Computed values

FeNi$_{4}$ in I4/m, #87; BLYP; density of states N(E) averaged over approximately E$_{F}$ ± 0.4 eV 1.107 states/eV per atom; spin polarisation of the electronic states near the Fermi level -60.81 %; max. atomic spin moment m$_{s}$ 2.648 μB
MoP$_{2}$ (molybdenum diphosphide) in Cmc2$_{1}$, #36; OFR2; density of states N(E) averaged over approximately E$_{F}$ ± 0.4 eV 0.184 states/eV per atom